First-principles data

- Ba3SnO5 (Amm2), (100) surface: r2SCAN E$_{surf}$ 0.5 J/m^2
- cubic CrGa$_4$ (Im$\bar{3}$m, no. 229), (411) surface plane, spin-unpolarized: r2SCAN E$_{surf}$ 1.7 J/m^2
- monoclinic Ca$_3$Al$_2$As$_4$ (C2/c, no. 15), (001) surface plane: r2SCAN+rVV10 E$_{surf}$ 0.8 J/m^2
- hexagonal Zr$_4$GaN$_2$ (P6$_3$/mmc, no. 194), (10$\bar{1}$2) surface plane: r2SCAN E$_{surf}$ 1.9 J/m^2
- CrB-type VB (Cmcm, no. 63), (130) surface plane: r2SCAN+rVV10 E$_{surf}$ 4.4 J/m^2
- L12 Cu$_3$Au (Pm$\bar{3}$m, no. 221), (111) surface plane: r2SCAN E$_{surf}$ 1.3 J/m^2
- Sc4AgZn3 (R-3m), (01-18) surface: r2SCAN E$_{surf}$ 1.4 J/m^2
- tetragonal BiOS (I4/mmm, no. 139), (001) surface plane: r2SCAN+D4 (remark: may be polar) E$_{surf}$ 0.7 J/m^2